{"formula": "Mg at the Σ17 (530)[001] symmetric tilt grain boundary in bcc Mo", "case": "substituting for Mo, 1.15 solute atoms per nm²", "xc": "r2SCAN", "shortest Mg-Mo distance [Å]": 2.73, "Bader charge of the Mg solute [e]": 1.56, "expansion normal to the boundary, relative to the clean one [Å]": 0.02}